Computed values

| compound | system | method | remark | result |
|---|---|---|---|---|
| Co on an Al site at the Σ9 (221)[1-10] symmetric tilt grain boundary of CsCl-structured NiAl | solute swapped for an Al atom 2.3 Å from the plane of the boundary, one per 0.74 nm² of boundary area | r2SCAN | not checked against measurements | impurity segregation energy with respect to a substitutional lattice site in bulk NiAl (negative if bound) -0.07 eV |
| Cu substituted at Ni sites of the NiAl(110)/graphene bilayer coincidence interface | solute replacing Ni at its most open site, area per solute 1.04 nm², 9:20 surface unit-cell matching, misorientation 30°, graphene ε = 0.8% / -1.2% | r2SCAN+rVV10 | not checked against measurements; an idealized interface, with no sites tried inside the graphene | impurity segregation energy with respect to a substitutional lattice site in bulk NiAl (negative if bound) -0.38 eV |
| substitutional S (for Al) at the NiAl/wurtzite-AlN (110)/(000-1) coincidence interface, AlN N-terminated | 1 solute per 0.93 nm², 8:11 surface unit cell match, twist angle 12.4°, AlN strain 3.7% and -2.7% | RPBE | not checked against measurements; an idealized interface, with no sites tried inside the AlN | min E<sub>seg</sub> vs. substitutional solute in bulk NiAl (E<sub>seg</sub> < 0: segregation favored) -1.95 eV |